First-principles data

## hydroxylated m-HfO₂(1̄11) surface with terminal OH, bridging OH and H₂O coverages of 2.3, 2.3 and 2.3 nm⁻², C atom (bonded to 3 H and C) of intact adsorbed acetic acid, surface coverage 0.76 nm⁻²
r2SCAN+rVV10 results
remark: at best metastable, as a reacted form is lower
bond length C-H: 1.09 Å
bond length C-C: 1.49 Å
height above the adsorbate-free surface's top heavy atom: 2.5 Å

## β-Si3N4(0001) with 6.0 NH2 and 6.0 NH per nm², C atom (in a molecule with no bond to the surface; bonded to 3 H and C; one of 9 alike) of intact adsorbed Ta(NtBu)(NEt2)3, coverage 0.67 per nm²
r2SCAN+rVV10 results
bond length C-H: 1.09 Å
bond length C-C: 1.52 Å
height above the adsorbate-free surface's top heavy atom: 2.7 Å